We ran DFT-r2SCAN on SrYAg$_2$ [P4/mmm] (at the lattice parameters of SrCaAg$_2$) and found that its average electron speed at the Fermi level is 4.492 10⁵ m/s, its unscreened plasma energy averaged over polarisation directions is 4.719 eV, its bare in-plane plasma frequency ω$_p$,ab is 4.852 eV, its bare c-axis plasma frequency ω$_p$,c is 4.441 eV, its direction-averaged ρλ is 11.87 10⁻¹⁶ Ω m² and its ρ$_{0λ}$ within the basal plane is 11.39 10⁻¹⁶ Ω m².

When Sc$_2$ZrIn [Pmmm] is calculated with WC, the average electron speed at the Fermi level is 2.328 10⁵ m/s.

We ran rSCAN on alpha-Ta$_2$C [P$\bar{3}$m1] (shear strain of +1.2% between the [11$\bar{2}$0] and [1$\bar{1}$00] directions) (remark: doubtful) and found that its average electron speed at the Fermi level is 4.467 10⁵ m/s.

We ran DFT-PBEsol on IrSi [P4/nmm] (remark: doubtful) and found that its average electron speed at the Fermi level is 4.386 10⁵ m/s.

When Li$_3$Te [Pm$\bar{3}$m] (at the lattice parameters of Ag$_3$Te) is calculated with TM (remark: doubtful), the average electron speed at the Fermi level is 7.239 10⁵ m/s.

When NiSn [P63/mmc] (on the lattice of IrSn) is calculated with DFT-PBEsol (remark: doubtful), the average electron speed at the Fermi level is 5.503 10⁵ m/s.

We ran LAK on L12 Pt$_3$Ag [Pm$\bar{3}$m] and found that its average electron speed at the Fermi level is 4.079 10⁵ m/s.

When vulcanite CuTe [Pmmn] is calculated with HSE12s, the average electron speed at the Fermi level is 8.824 10⁵ m/s.

We ran DFT (LDA) on Y$_2$RuZn [P4/mmm] (remark: doubtful) and found that its average electron speed at the Fermi level is 4.708 10⁵ m/s.

When Au$_3$Cu [P4/mmm] is calculated with DFT (LDA) (remark: doubtful), the average electron speed at the Fermi level is 9.907 10⁵ m/s.

When MgIn3 [Pm-3m] is calculated with DFT-PBEsol (remark: doubtful), the average electron speed at the Fermi level is 12.61 10⁵ m/s.

We ran DFT-r2SCAN on Ta2NbIn [P4/mmm] (remark: doubtful) and found that its average electron speed at the Fermi level is 3.751 10⁵ m/s, its bare c-axis plasma frequency ω$_p$,c is 3.093 eV and its ρ$_{0λ}$ along c is 25.13 10⁻¹⁶ Ω m².

When Pt$_3$Al [P$\bar{6}$m2] is calculated with DFT-PBEsol (remark: doubtful), the average electron speed at the Fermi level is 6.434 10⁵ m/s.

We ran LAK on BeZn2 [I4/mmm] (remark: doubtful) and found that its average electron speed at the Fermi level is 11.39 10⁵ m/s.

When Y2PdAg [P4/mmm] (+1% biaxial strain in the (110) plane) is calculated with optB88-vdW (remark: doubtful), the average electron speed at the Fermi level is 4.579 10⁵ m/s.

When CaCu [R$\bar{3}$m] is calculated with vdW-DF2 (remark: doubtful), the average electron speed at the Fermi level is 5.079 10⁵ m/s.

We ran MS2 on TiSi [P4/mmm] (at the lattice parameters of TiAl) (remark: doubtful) and found that its average electron speed at the Fermi level is 4.243 10⁵ m/s.

We ran BLYP on CsCl-type CaPd (remark: doubtful) and found that its average electron speed at the Fermi level is 4.977 10⁵ m/s.

We ran DFT-HSE06 on MgZr3 [I4/mmm] (+0.75% biaxial strain in the (001) plane) and found that its average electron speed at the Fermi level is 2.729 10⁵ m/s, its energy relative to the unstrained structure is 1.164 meV atom⁻¹ and its average in-plane stress (tensile positive) is 1.116 GPa.

When LaTiNi$_2$ [Amm2] (at the lattice parameters of LaScNi$_2$) is calculated with DFT-HSE06, the average electron speed at the Fermi level is 3.746 10⁵ m/s.

When ScZrRuZn [F$\bar{4}$3m] is calculated with mBEEF (remark: doubtful), the average electron speed at the Fermi level is 3.660 10⁵ m/s.

When AgCu$_2$ [I4/mmm] is calculated with optB88-vdW (remark: doubtful), the average electron speed at the Fermi level is 9.748 10⁵ m/s.

We ran DFT-PBEsol on AgPdZn$_2$ [P4/mmm] (remark: doubtful) and found that its average electron speed at the Fermi level is 9.537 10⁵ m/s.

We ran revTPSS on LiCu$_3$ [Pmm2] (remark: doubtful) and found that its average electron speed at the Fermi level is 8.001 10⁵ m/s.